{"formula": "monoclinic niobium cobalt aluminum sulfide (Nb2CoAlS2)", "sg": "Pm, monoclinic", "xc": "GGA-PBE", "minimum first-shell distance around Nb [angstrom]": 2.451, "maximum distance from Nb to its first-shell neighbors [angstrom]": 2.809}
{"formula": "β-NbNO", "xc": "GGA-PBEsol", "minimum first-shell distance around Nb [angstrom]": 1.986, "maximum distance from Nb to its first-shell neighbors [angstrom]": 2.170}
{"formula": "Nb2AsP", "sg": "Cm", "xc": "r²SCAN", "minimum first-shell distance around Nb [angstrom]": 2.528, "maximum distance from Nb to its first-shell neighbors [angstrom]": 2.635}
{"formula": "Sr2AlNbO6", "sg": "P4/mmm", "case": "-1.6% biaxial strain in the (001) plane", "xc": "LDA", "remark": "doubtful", "minimum first-shell distance around Nb [angstrom]": 1.913, "maximum distance from Nb to its first-shell neighbors [angstrom]": 1.954}
{"formula": "monoclinic TaNbSb2O10", "sg": "Pm, monoclinic", "xc": "GGA-PBEsol", "minimum first-shell distance around Nb [angstrom]": 1.851, "maximum distance from Nb to its first-shell neighbors [angstrom]": 2.236}
{"formula": "Nb3MoS8", "sg": "Cm", "xc": "PBE+D3(BJ)", "minimum first-shell distance around Nb [angstrom]": 2.414, "maximum distance from Nb to its first-shell neighbors [angstrom]": 2.481}
{"formula": "TiNb2Mo5", "sg": "Cm", "xc": "r²SCAN", "minimum first-shell distance around Nb [angstrom]": 2.694, "maximum distance from Nb to its first-shell neighbors [angstrom]": 3.260}
{"formula": "R-Nb2O5", "xc": "GGA-PBEsol", "minimum first-shell distance around Nb [angstrom]": 1.787, "maximum distance from Nb to its first-shell neighbors [angstrom]": 2.187}